| compound | symmetry | system | functional | remark | result |
|---|---|---|---|---|---|
| *CH3CH2I → *CH3CHI + *H on CH3*-precovered Ru(0001), 5.9 CH3* nm⁻² | - | supercell area of 1.02 nm² | r²SCAN+rVV10//rev-vdW-DF2 | not checked against measurements; an adsorbed state may be short-lived | reaction energy (each species adsorbed separately) 0.10 eV |
| tetragonal Al3Zr | No. 139 | freestanding (001) thin film (t = 1.08 nm), D0₂₃, 7 atomic layers, symmetric Al termination, cleaved 2.14 Å above the next Al–Zr plane | RPBE on rescaled r²SCAN geometries | this method missed its lab check on elements' work functions | work function 4.23 eV |
| gas-phase dissociative electron attachment e⁻ + VH(vinyl)3 → VH(vinyl)2 + C2H3⁻ | - | - | ωB97M-V//ωB97X-D3(BJ) | not checked against measurements; unsure, as CCSD(T) disagrees | thermochemical threshold energy at 0 K 1.34 eV |
| Rh adatom on Hf(0001) | - | - | transition-state theory on PBEsol | the same calculation in r2SCAN+rVV10 missed its lab check on barriers | rate per path of hopping in the easiest direction (25 °C) 1.7e+06 s⁻¹; rate per path of hopping in the easiest direction (100 °C) 3.1e+07 s⁻¹; rate per path of hopping in the easiest direction (250 °C) 8.4e+08 s⁻¹; rate per path of hopping in the easiest direction (400 °C) 5.2e+09 s⁻¹ |
| In-Zn-O in the amorphous phase (In:Zn at. ratio 2:1) | - | In atom (bonded to 5 O; 3.17 Å from the defect) at interstitial H (charge +1; as a hydroxyl; nearest metals Zn at 2.4 Å, In at 2.8 Å, In at 2.8 Å, In at 2.9 Å and In at 3.2 Å) | LAK on r²SCAN geometries | such values missed their lab check, which had only other elements; a learned potential made the glass; the sign means little, as η is near 1 | quadrupole coupling C_Q of ¹¹⁵In -200 MHz |
| hydrolytic cleavage of the indium–oxygen bond of the In2O3 model compound In(OH)2(H2O)-OIn(OH)2(H2O) facilitated by aqueous NH3 | - | microsolvated by 3 additional H2O, c(etchant) = 1 mol/L, bond hydrolysis | PBE0-D3(BJ)/SMD//B3LYP-D4 | this method missed its lab check; rough, as its top isn't a saddle; the metal has fewer neighbors than in many solids, so may react far more easily than its film; the metal may hold too few waters; ωB97M-V's barriers on metals are below measured ones; forms with a further bridge, which can be much lower, were left out | Gibbs energy barrier at 25 °C (largest rise from the reactants or any minimum reached first) 29.5 kJ/mol; log10 of the Eyring rate per bond in s⁻¹ (25 °C, 1 mol/L of etchant) 7.6 |
| one Re adatom on adsorbate-free wurtzite ZnO(10-10) | - | unreacted with the surface | DFT-PBEsol | the same calculation in r2SCAN+rVV10 missed its lab check; rests on an intact structure that is metastable against reacting with the surface | binding energy against the free atom (positive if bound) 2.06 eV |
| SiH3N(CH3)2 adsorbed on Si/Ti-terminated Ti5Si3(0001) | - | - | detailed balance with unit sticking on optB88-vdW//rev-vdW-DF2 | the same calculation in rev-vdW-DF2 missed its lab check on binding energies; the program warned about an electronic state | log10 of the desorption rate constant in s⁻¹ (200 °C) -12.0; log10 of the desorption rate constant in s⁻¹ (300 °C) -6.6; log10 of the desorption rate constant in s⁻¹ (400 °C) -2.8 |
| alpha-Al2O3 | - | Al-site C complexed with Al-site Ca, charge -1, spin 1/2, about C1 symmetry, nucleus: O with 1 C at 1.43 Å and 3 Al at 1.91 to 2.11 Å, 1.43 Å from the atom with the most spin | DD-PBE0 on HSE06 geometries | - | isotropic ¹⁷O hyperfine coupling a -36.8 MHz; axial ¹⁷O hyperfine coupling b (A∥ = a + 2b) -10.3 MHz; quadrupole coupling eQVzz/h of ¹⁷O -7.60 MHz; net spin on the atom (in its Voronoi cell) 0.051 electrons |
| anatase (TiO2) | - | Ti-site Bi, spin-polarized, total moment 0 μB at charge state +1 and 1 μB at charge state 0 | r²SCAN + one-dimensional multiphonon theory with HSE06 coupling | one charge is never the lowest (negative U); the carrier changes its orbital on the way; the host also self-traps holes; other routes probably dominate; such values missed their lab check badly, and real capture can be far faster | direct multiphonon capture cross-section at 300 K (hole capture at charge 0) 1.8e-23 cm² |
| single cobalt adatom at the B-type step edge, with its triangular microfacet, on silver (111) | - | - | r²SCAN+rVV10 | - | energy at the step's foot relative to the terrace -0.685 eV |
| Ga-Zn-O in the amorphous phase (Ga:Zn at. ratio 1:1) | - | O atom (neighbours Ga at 1.79 Å (which has 4 O), Zn at 1.92 Å (4 O), Zn at 1.97 Å (4 O); 2.52 Å from the defect) at an O vacancy holding one H (charge -1; as H on metal; the missing O was bonded to 2 Ga and 1 Zn; nearest metals Ga at 1.2 Å, Ga at 1.8 Å, Zn at 2.1 Å, Ga at 3.4 Å and Ga at 3.7 Å) | HSE06 on r²SCAN geometries | such values missed their lab check; a learned potential made the glass; metals trap two of the electrons; the sign means little, as η is near 1 | quadrupole coupling C_Q of ¹⁷O -6.45 MHz; field-gradient asymmetry η 0.93 |
| bond-breaking step CH3CH2OH* → CH3CH2O* + H* on chlorine-precovered molybdenum (110), 8.9 Cl nm⁻² | - | supercell area of 1.12 nm² | RPBE//rev-vdW-DF2 | - | energy of the transition state relative to the gas-phase reactant 1.90 eV |
| the reaction Pt(CH3)3(Cp)* + O* → Pt(cyclo[CCHCHCHCH])(CH3)3* + OH* on Pt(111) | - | - | harmonic transition-state theory on optB88-vdW//rev-vdW-DF2 | the same calculation in rev-vdW-DF2 missed its lab check on barriers | log10 of the forward rate constant in s⁻¹ (200 °C, per site at unit coverages) 5.4; log10 of the forward rate constant in s⁻¹ (300 °C, per site at unit coverages) 6.8; log10 of the forward rate constant in s⁻¹ (400 °C, per site at unit coverages) 7.7 |
| gas-phase dissociation CoCp(CO)(CNMe) → Co(CO)(CNMe) + Cp | - | CNMe: methyl isocyanide | B2GP-PLYP-D3(BJ)//ωB97X-D3(BJ) | not checked against measurements; spin-contaminated | bond dissociation energy at 0 K 3.56 eV |
| bixbyite In2O3 | No. 206 | In-site Mg complexed with O-site N, charge +1, spin 1/2, on the In site with 6 O at a mean 2.19 Å, about C1 symmetry, nucleus: N with 1 O at 1.37 Å, 2 In at 2.27 to 2.29 Å and 1 Mg at 2.34 Å, part of the defect and with the most spin | DFT-HSE06 | - | principal ¹⁴N hyperfine value (smallest in size) -3.53 MHz; principal ¹⁴N hyperfine value (middle in size) -7.38 MHz; principal ¹⁴N hyperfine value (largest in size) 98.9 MHz; core-polarization part of the isotropic ¹⁴N hyperfine coupling -35.3 MHz |